Simulation summary

- KTlCaBr6 in P-31c: r2SCAN+rVV10 nearest neighbours (Tl–Br) 2.77 Å, nearest neighbours (Ca–Br) 2.88 Å, nearest neighbours (K–Br) 3.23 Å
- NaGaOSe in Pmc21: hybrid DFT (HSE06) calculated band gap 3.32 eV